First-principles data

According to DFT (r2SCAN), Sn$_3$Si$_7$ in I-4m2 (at p = 1.5 GPa) has a wavenumber of the lowest-lying optical phonon at the Brillouin zone centre (negative if imaginary) of 35.57 cm⁻¹.
At the DFT (PBEsol) level, Sr2PI in P-3m1 shows a theoretical E$_g$ (direct) of 1.442 eV.
According to WC, Ti$_3$TaCN$_3$ in P4/mmm (remark: doubtful: it includes the strain energy of another functional's geometry) has a formation energy per atom of -1.7 eV atom⁻¹.
At the BEEF-vdW level, Sr$_2$AlNbO$_6$ in I4/m (ε_[110] = +2.4%, uniaxial) (remark: doubtful) shows a volume of 12 Å³ per atom.
According to DFT (r2SCAN), Al$_3$GaP$_2$AsSb in Pmm2 has a formation energy per atom of -0.5 eV atom⁻¹.
At the DFT (PBEsol) level, TaPt$_5$ in C2/m ((001)-plane biaxial strain: +3%, cell clamped out of plane) (remark: without LO-TO splitting) shows a highest phonon wavenumber at q = 0 (without LO–TO splitting) of 161 cm⁻¹.
According to r²SCAN+D4, Ga2SeTeS in Cc, no. 9 has a hole eff. mass (directional harmonic avg.) of 0.913 m_e.
At the DFT (PBEsol) level, Pb$_2$HgSn$_3$Se$_6$ in C2/m shows a wavenumber of the lowest-lying optical phonon at the Brillouin zone centre (negative if imaginary) of 17.08 cm⁻¹.
At the DFT (r2SCAN) level, HgZn2SeTe2 in Imm2 shows a volume of 29 Å³ per atom.
According to DFT (PBEsol), CaZr$_2$Pt$_3$ in P4/mmm has a volume of 20 Å³ per atom.
According to hybrid DFT (HSE06), BaLa2ZnSe5 in I4/mcm has a theoretical band gap E$_g$ of 1.7 eV.
At the DFT (PBEsol) level, Cu$_5$In in R32 shows a volume of 13 Å³ per atom.